Simulation summary

V5CuCo4 (P4/mmm)
functional: LDA (VWN)
calculated band-gap energy: 0.00 eV

tetragonal Mn4NiIr3 (#139)
functional: PBEsol
bulk modulus: 213 GPa

rhombohedral MnTiCl6 (#148), strained +1.12% in shear between [11-20] and [0001]
functional: r2SCAN
largest atomic spin magnetic moment: 4.475 μB
energy difference ΔE with respect to the unstrained lattice: 0.231 meV per atom
shear stress component: 0.297 GPa

orthorhombic LaIrAg (#74)
functional: MS-PBEl
near-Fermi-level density of states (DOS, window half-width ≈ 0.2 eV): 0.478 states/eV per atom

monoclinic C5OsSe5 (#15)
functional: HSE06
calculated smallest direct gap: 1.893 eV
reciprocal of the direction-averaged inverse hole effective mass: 1.053 m₀

trigonal HgCd3S3Te (#156)
functional: MACE-MPA-0 (machine-learned potential)
elastic stiffness constant C44: 11.97 GPa
isotropic Poisson ratio (VRH): 0.356
isotropic aggregate VP: 3.311 km/s
polycrystalline transverse sound velocity: 1.567 km/s
θD from the mean sound velocity: 170.8 K

Ni2Co7 (Immm), +1% biaxial strain in the (100) plane
functional: PBEsol
a: 2.431 Å
lattice constant b: 3.506 Å
c: 22.28 Å
density: 9.268 g/cm3
average nearest-neighbour interatomic distance: 2.431 Å
shortest bond length from Co to its first coordination sphere: 2.431 Å

Sr2SnGeP4 (I-4)
functional: WC
calculated band-gap energy: 0.65 eV

orthorhombic Mg2ScSbN4 (#31)
functional: GW (G0W0 from PBEsol)
calculated smallest direct gap: 3.504 eV

tetragonal Ni7GeAs2 (#139)
functional: MACE-MPA-0 (machine-learned potential)
arithmetic mean of the Voigt and Reuss shear moduli: 51.10 GPa
Young's modulus (Voigt–Reuss–Hill average): 139.2 GPa
elastic stiffness constant C11: 225.3 GPa
elastic stiffness constant C12: 121.8 GPa
elastic stiffness constant C13: 157.1 GPa
elastic stiffness constant C33: 193.8 GPa

Au5Cu3 (I4mm)
functional: r2SCAN+D3(BJ)-ATM
near-Fermi-level density of states (DOS, window half-width ≈ 0.2 eV): 0.259 states/eV per atom

K2In (P6/mmm)
functional: HSE06
near-Fermi-level density of states (DOS, window half-width ≈ 0.2 eV): 0.743 states/eV per atom
mean carrier speed at the Fermi energy: 3.598 10⁵ m/s
arithmetic mean of the Voigt and Reuss shear moduli: 3.73 GPa
Young's modulus (Voigt–Reuss–Hill average): 9.74 GPa
elastic stiffness constant C11: 18.28 GPa
elastic stiffness constant C12: 9.41 GPa